## monoclinic NbWCrN3 in Cm, No. 8, neutral W vacancy, 24-atom cell
HSE12s results
total spin moment per cell: 0.004 μ_B
maximum spin magnetic moment on a single atom: 2.607 μ_B

## chalcopyrite ZnGeAs2 in I-42d, Mn substituting for Ge, 1 in 8
PBEsol results
total spin moment per cell: 3 μ_B
maximum spin magnetic moment on a single atom: 3.012 μ_B